| Formula | Symmetry | System | Method | Remark | Result |
|---|---|---|---|---|---|
| Hf2 Ni1 Ta1 | P4/mmm | (110) facet, 11.0 Å slab | r²SCAN | - | density of states within about 0.2 eV of the Fermi energy 0.931 states/eV per atom |
| Cr1 V4 | R-3m | - | PBEsol | - | density of states within about 0.2 eV of the Fermi energy 1.367 states/eV per atom; G_VRH 39.63 GPa; polycrystalline Young's modulus (Hill) 111.9 GPa; second-order elastic constant C11 257.7 GPa; second-order elastic constant C12 188.2 GPa; second-order elastic constant C13 186.1 GPa |
| Ga2 La1 Pd1 Rh1 | P4/nmm | (100) facet, 4.3 Å slab | HSE06 | - | density of states within about 0.2 eV of the Fermi energy 0.306 states/eV per atom |
| Y3PtZn3Si2 | - | (10-10) film, about 12 Å thick (on the ordered crystal's own axes) | r²SCAN | - | density of states within about 0.2 eV of the Fermi energy 0.435 states/eV per atom |
| Ag3 Au2 | R-3m | - | PBEsol | - | density of states within about 0.2 eV of the Fermi energy 0.265 states/eV per atom |
| Ag1 Au2 Zn1 | P4/mmm | (110) facet, 10.4 Å slab | r²SCAN | doubtful | density of states within about 0.2 eV of the Fermi energy 0.213 states/eV per atom |
| Ga2 La1 Ni2 Sc1 | P-3m1 | (10-10) facet, 14.7 Å slab | HSE12s | doubtful: the cells may differ in a second way, such as a distortion that only some of them made, so their differences needn't come from the stated change | density of states within about 0.2 eV of the Fermi energy 0.579 states/eV per atom |
| Co2 Ge2 Ni1 Pd1 | P3m1 | (11-20) facet, 8.0 Å slab | HISS | - | density of states within about 0.2 eV of the Fermi energy 0.222 states/eV per atom; spin polarization P close to the Fermi level 11.35 %; largest atomic spin magnetic moment 1.942 μB |
| CaCu2Al | R3m | (11-20) surface, 4.2 Å film | HSE12s | - | density of states within about 0.2 eV of the Fermi energy 0.678 states/eV per atom |
| Ca3 Cu1 N2 O1 | P4/mmm | (110) facet, 12.3 Å slab | PBEsol | - | density of states within about 0.2 eV of the Fermi energy 0.584 states/eV per atom |
| Ga1 Ru3 Ti2 | P4/mmm | - | r²SCAN | - | density of states within about 0.2 eV of the Fermi energy 0.380 states/eV per atom |
| Co1 Fe2 Mn1 | P-6m2 | (11-20) facet, 4.9 Å slab | PBEsol | - | density of states within about 0.2 eV of the Fermi energy 1.273 states/eV per atom; spin polarization P close to the Fermi level -26.39 %; largest atomic spin magnetic moment 3.782 μB |
| O1 Sc2 | I4₁/amd | - | SCAN+rVV10 | - | density of states within about 0.2 eV of the Fermi energy 0.575 states/eV per atom |
| Co2 Sc3 Si4 | C2/m | - | r²SCAN | - | density of states within about 0.2 eV of the Fermi energy 0.548 states/eV per atom |
| Ba1 Ir1 P1 | Cmce | (001) facet, 11.5 Å slab | PBEsol | - | density of states within about 0.2 eV of the Fermi energy 0.939 states/eV per atom |
| Fe2 Ir1 | C2/m | (100) facet, 8.3 Å slab | PBEsol | - | density of states within about 0.2 eV of the Fermi energy 1.253 states/eV per atom; spin polarization P close to the Fermi level 1.65 %; largest atomic spin magnetic moment 2.818 μB |
| Cr1 Mo2 N4 V1 | P3m1 | - | LDA | - | density of states within about 0.2 eV of the Fermi energy 0.426 states/eV per atom |
| hexagonal uranium disilicide | - | (11-20) facet, 4.0 Å slab | LDA | - | density of states within about 0.2 eV of the Fermi energy 2.275 states/eV per atom; spin polarization P close to the Fermi level 77.71 %; largest atomic spin magnetic moment 1.708 μB |
| TiAu4 | I4/m | (101) surface, 16.9 Å film | SOGGA | - | density of states within about 0.2 eV of the Fermi energy 0.499 states/eV per atom |
| Fe1 Pt1 Sc2 | P4/mmm | - | mBEEF | - | density of states within about 0.2 eV of the Fermi energy 0.223 states/eV per atom |
| Au1 Ba2 Se1 | Pmmn | (100) facet, 9.1 Å slab | r²SCAN | - | density of states within about 0.2 eV of the Fermi energy 0.609 states/eV per atom |
| Pd2 Sc2 Sn1 | P4/mbm | (100) facet, 3.7 Å slab | HSE06 | - | density of states within about 0.2 eV of the Fermi energy 0.363 states/eV per atom |
| P1 Sc1 Se1 Zr1 | R3m | (11-20) facet, 5.5 Å slab | HISS | - | density of states within about 0.2 eV of the Fermi energy 0.481 states/eV per atom |
| ZrCoGe | P4/nmm | (001) surface, 6.4 Å film | TM | - | density of states within about 0.2 eV of the Fermi energy 0.536 states/eV per atom; spin polarization P close to the Fermi level -34.16 %; largest atomic spin magnetic moment 0.851 μB |